Simulation summary

DFT (LDA) gives Mg_Ti in tetragonal SrTiO₃ (1 in 8) (remark: doubtful: it includes the strain energy of another functional's geometry) a substitution energy of 6.14 eV.

Stillinger-Weber (force field) gives Hg₂ZnS₃ (space group Cmc2₁, No. 36) a lowest optical phonon at the zone centre (negative if imaginary) of 58.22 cm⁻¹.

DFT-r2SCAN predicts that Ca₂AgAl₇ (space group P4mm, No. 99) has a lattice constant a of 4.209 Å and a lattice constant c of 11.63 Å.

r2SCANh gives neutral V_Fe in MgFePO₅ (space group P1, No. 1) (32-atom cell) a calculated widest gap near the Fermi level of 1.817 eV, a calculated gap between filled and empty levels of 1.817 eV, a net spin moment of the cell of 4 μB and a largest spin moment on one atom of 3.269 μB.

DFT-HSE06 gives the (100) surface of Fr₂HgF₂Cl₂ (space group I4/mmm, No. 139) (5.0 Å film) a calculated smallest direct gap of 4.963 eV.

DFT (LDA) gives In_Sn (site 2 of 6) in Sn₃GeSi₂ (space group Cm, No. 8) (1 in 18) (remark: doubtful: it includes the strain energy of another functional's geometry) a substitution energy of 0.32 eV.

DFT-PBEsol gives the (10-10) surface of Mn₅Ni (space group P-62m, No. 189) (11.1 Å film) (remark: doubtful) a magnetic moment of 0.67 μB per atom.

DFT-r2SCAN predicts that Ni₄InSb (space group Cmcm, No. 63) has a formation energy of -0.15 eV per atom.

DFT-HSE06 predicts that neutral Liᵢ in MgBiO₃ (space group R-3, No. 148) (70-atom cell) (remark: doubtful: the run may have ended in a false, metastable or unconverged electronic or spin state) has a calculated widest gap near the Fermi level of 1.730 eV.

DFT-PBEsol predicts that Co_Al in RuAl₂ (space group I4/mmm, No. 139) (1 in 32) (remark: doubtful: the moment doesn't fit the electron count, so bands are partly filled on this k-mesh) has a net spin moment of the cell of 0.627 μB and a largest spin moment on one atom of 0.836 μB.

r2SCAN+D3(BJ) gives neutral V_Ga (site 1 of 2) in In₂GaSe₂S (space group P3m1, No. 156) (36-atom cell) a mean outward shift of the defect site's first shell of neighbours of -0.555 Å and a largest shift of a host atom of 1.136 Å.

DFT-PBEsol gives the (100) surface of Li₂Ba₂ThS₅ (space group C2/m, No. 12) (12.0 Å film) a surface energy of 0.51 J/m².

DFT-r2SCAN predicts that Au_Pt (next to 2 Co and 10 Pt) in CoPt₅ (space group P-62m, No. 189) (1 in 30) has a density of states within about 0.4 eV of the Fermi level of 1.061 states/eV per atom, a spin polarisation near the Fermi level of -34.90 % and a largest spin moment on one atom of 2.376 μB.

PBEsol+DMFT gives a (010) surface slab of CdNiF₄ (about 10 Å thick ({110} on the underlying tetragonal axes), with Cl for the outermost F) a largest lasting moment of a d shell in the paramagnet of 1.936 μB and a largest instantaneous moment of a d shell of 1.953 μB.

r2SCAN+rVV10 predicts that the (100) surface of YRu₂GeSi (space group I4mm, No. 107) (8.3 Å film) has a work function of 4.50 eV.

PET-OMat-S (machine-learned potential) gives Mg3HfPd4 (space group P4/mmm) a volume of 16.9 Å³ per atom.

DFT-PBEsol gives bismuth on the aluminum site (11-fold site) in Cu-Al compound Cu2Al3 (space group P-3m1) (1 in every 18 substituted) a substitution energy of 1.81 eV.

r2SCAN+D4 predicts that neutral V_In in InAl₃AsSb₃ (space group Pm, No. 6) (32-atom cell, from the pure elements) (remark: doubtful) has a formation energy of 2.53 eV.

DFT-PBEsol predicts that neutral V_N (next to 2 Mg, 3 Sc and 1 Ta) in MgSc₂TaN₄ (space group P2/m, No. 10) (32-atom cell, from the pure elements) has a formation energy of 3.66 eV.

DFT-HSE06 predicts that Sc_Sr (13-fold site) in Ba₅Sr₅Mg₂ (space group C2/m, No. 12) (1 in 15) has a density of states within about 0.4 eV of the Fermi level of 1.169 states/eV per atom.

r2SCAN+D3(BJ) gives SbAsSSe₂ (space group Cm, No. 8) a volume of 24.7 Å³ per atom.

DFT-r2SCAN gives Li_Ga in HfNiGa (space group P-62m, No. 189) (1 in 9) a substitution energy of 1.67 eV.

DFT-HSE06 predicts that the (100) surface of LaIrRhAs₂ (space group P4/nmm, No. 129) (6.5 Å film) (remark: doubtful: it includes the strain energy of another functional's geometry) has a surface energy of 1.17 J/m².

WC predicts that the (10-10) surface of ZrNiAl-type LaPdSn (19.7 Å film) has a calculated band gap of 0.00 eV.

BEEF-vdW predicts that Co_Nb in fergusonite YNbO₄ (1 in 4) has a net spin moment of the cell of 4 μB and a largest spin moment on one atom of 2.329 μB.

DFT-r2SCAN predicts that neutral V_As (site 2 of 3) in GaAl₆P₄As₃ (space group R3m, No. 160) (42-atom cell) (remark: doubtful) has a net spin moment of the cell of 1 μB.

PET-OMat-S (machine-learned potential) predicts that neutral Al_Nb in Heusler NbCo₂Al (32-atom cell, from the pure elements) has a formation energy of -0.49 eV.

DFT-PBEsol predicts that a neutral O vacancy (site 2 of 2) in LiFeTi2O6 (space group R3) (40-atom cell) (remark: not the ground state) has a net spin moment of the cell of 18 μB and a largest spin moment on one atom of 3.663 μB.

DFT-HSE06 gives the (11-20) surface of KZnSb (space group P63/mmc) (6.7 Å film) an electron affinity of 2.85 eV.

DFT-r2SCAN gives NbWCo₄ (space group F-43m, No. 216) a magnetic moment of 1.25 μB per atom.

DFT-r2SCAN gives the (100) surface of MgSnN₂ (space group Pna2₁, No. 33) (5.9 Å film) a surface energy of 1.67 J/m².

MACE-MPA-0 (machine-learned potential) predicts that the (101) surface of Ba4SnP (space group P4/mmm) (4.6 Å film) has a surface energy of 0.22 J/m².